{"compound": "CoTcZr2(100)", "space_group": "Fm-3m, no. 225", "system": "sites: 1", "method": "RPA, on RPBE's structures", "E_ads(O) from the RPA [eV]": -3.01}
{"compound": "Cd2MgSe2S", "space_group": "Cmc2_1, no. 36", "system": "Ni_i", "method": "r²SCAN+rVV10", "binding energy of a single interstitial Ni atom [eV]": -1.93, "relaxation volume Ω_rel of an interstitial nickel atom [Å^3]": 9.7, "change in total magnetic moment of the cell on adding one Ni atom [μ_B]": 0.00}
{"compound": "InAlP2", "space_group": "P-4m2", "system": "interstitial Cl", "method": "the study of a defect (r²SCAN, against HSE06's band edges)", "energy of formation of the defect with the Fermi energy at the gap centre, in the growth limit that favours it [eV]": 3.34, "formation energy of the interstitial with the Fermi level at midgap, referenced to the pure element [eV]": 1.46}
{"compound": "Hf2Y2N3", "space_group": "C2/m, no. 12", "method": "r²SCAN+rVV10", "magnetic moment [μ_B/atom]": 0.0}
{"compound": "Sc3P2S(105)", "space_group": "Immm, no. 71", "method": "PBEsol", "WF [eV]": 3.5}
{"compound": "RbNa3Li12Si4O16", "space_group": "I4/m", "method": "r²SCAN, Reuss's bound at 300 K", "r2SCAN-calculated K_Reuss at 300 K [GPa]": 70.1}
{"compound": "Sc2La2SrO7(110)", "space_group": "I4/mmm, no. 139", "method": "r2SCAN", "remark": "perhaps lowered by a distortion", "surface energy γ [J/m²]": 1.1}
{"compound": "AlFe5Mn2(113)", "space_group": "P4/mmm, no. 123", "method": "r2SCAN", "surface energy γ [J/m²]": 2.4}
{"compound": "strontium zirconium selenide", "space_group": "Pnma, no. 62", "method": "r²SCAN+rVV10", "lowest antisite pair formation energy [eV]": 2.87}
{"compound": "ZrCoCu", "space_group": "Cmcm", "system": "(011) surface, no spin", "method": "r2SCAN", "surface energy γ [J/m²]": 1.9}
{"compound": "WSn7O16", "space_group": "Immm, no. 71", "method": "PBEsol", "volume [Å^3/atom]": 12}
{"compound": "Pt2La3Ca", "space_group": "Pmc2_1, no. 26", "method": "r2SCAN", "shear modulus [GPa]": 15, "Young's modulus [GPa]": 41}
{"compound": "Ca2Au6Sb", "space_group": "P-3m1", "system": "(0001) surface, another cut", "method": "r2SCAN", "surface energy γ [J/m²]": 0.7}
{"compound": "InAlN2", "space_group": "I-42d", "system": "(102) surface", "method": "r2SCAN", "non-dissociative H2 adsorption energy with the r2SCAN functional [eV]": -0.18}
{"compound": "aluminium nitride", "system": "Hg_Al", "method": "the study of a defect (r²SCAN, along one configuration coordinate)", "defect emission linewidth (FWHM) at T = 300 K [eV]": 0.46, "Huang-Rhys factor of the defect": 5.2}
{"compound": "Ga2RuNp", "space_group": "P2_1/m, no. 11", "method": "r2SCAN", "E_f [eV per atom]": -0.6}
{"compound": "PbZrO4", "space_group": "P2/c", "method": "r2SCAN", "r2SCAN-calculated ε_inf": 5.41}
{"compound": "titanium carbosilicide", "space_group": "P6_3/mmc, no. 194", "system": "As in dilute solid solution", "method": "r2SCAN", "C-site substitutional solution enthalpy of As [eV]": 1.74, "C-site substitutional solution enthalpy of As at solute saturation [eV]": 2.86, "volume change per As atom substituting for C [Å^3]": 12.9}
{"compound": "La2C2Se", "space_group": "C2/c", "system": "(101) surface", "method": "the study of adsorption in HSE06+D4 (starting from r²SCAN's structures)", "hydrogen adsorption energy E_ads at the HSE06-D4 level [eV]": -0.22}
{"compound": "Gd3Si2O8Br", "space_group": "Ima2, no. 46", "method": "r2SCAN", "flatness of the crystal's equilibrium form": 1.07, "fractional area of the dominant set of symmetry-equivalent faces on the Wulff polyhedron [%]": 34, "mean specific surface energy of the Wulff polyhedron [J/m²]": 1.03}
{"compound": "Pd5Mg2Y", "space_group": "I4/mmm, no. 139", "method": "r2SCAN", "magnetic moment [μ_B/atom]": 0.0}
{"compound": "InCdSbTe", "space_group": "R3m, no. 160", "method": "the study of doping limits (r²SCAN, against HSE06's band edges)", "upper limit of the Fermi level under n-type doping, measured down from the CBM [eV]": -0.41, "p-type dopability limit above the valence band edge [eV]": 0.01}
{"compound": "In3AsTe3", "space_group": "Cm, no. 8", "method": "HSEsol", "E_f [eV per atom]": -0.4}
{"compound": "Ga4GeSb2Te", "space_group": "I-4, no. 82", "method": "HSE06", "calculated VBM–CBM gap [eV]": 1.0}